Calculated properties

Task: estimate the PBE+D3(BJ) result for NbWS<sub>4</sub> [Cm, No. 8] (uniaxially strained by +0.8% along [001]).
Answer: calculated band gap 0.00 eV

Q: What does GGA-PBE give for ZnSnN<sub>2</sub> [R3m, No. 160] (+1.5% (11-20) biaxial strain)?
A: The calculated band gap is 0.00 eV.

Q: What does GFN1-xTB (tight binding) give for PbSi<sub>2</sub>N<sub>4</sub> [Cc, No. 9] (same cell size and shape as GeSi<sub>2</sub>N<sub>4</sub>)?
A: The calculated band gap is 3.06 eV.

Q: What does HSE06@PBE give for ordered Sn<sub>0.5</sub>Ge<sub>0.5</sub>Te [R-3m, No. 166] (+0.8% (0001) biaxial strain)?
A: The calculated band gap is 0.45 eV.

Q: What does LDA give for YScInN3 [P3m1]?
A: The calculated band gap is 1.11 eV.

Q: What does PBE+D3(BJ) give for monoclinic W2V2S5Te3 [Cm, #8] ((100) plane strained biaxially by -2.4%)?
A: The calculated band gap is 0.00 eV.

Q: What does GGA-PBE give for ordered Sn<sub>0.5</sub>Ge<sub>0.5</sub> [P6<sub>3</sub>mc, No. 186] (uniaxially strained by -1.6% along [11-20])?
A: The calculated band gap is 0.00 eV.

Task: estimate the HSEsol result for ordered Sn<sub>0.25</sub>Si<sub>0.5</sub>Ge<sub>0.25</sub>O<sub>2</sub> [P2, No. 3].
Answer: calculated band gap 4.72 eV